Simulation summary

Within PBEsol on HSE06 geometries, the Ca–Ta complex ($\mathrm{Ca_{Zr}}$–$\mathrm{Ta_{Zr}}$) in monoclinic ZrO$_{2}$ in #14 (charge 0, spin 1/2, about C1 symmetry, nucleus: Zr with 7 O at 2.07 to 2.22 Å, 2.22 Å from the atom with the most spin) (remark: this charge is never the stable one) is found to have a quadrupolar coupling constant of ⁹¹Zr of -29.2 MHz and an atomic spin population (Voronoi partitioning) of -0.011 electrons.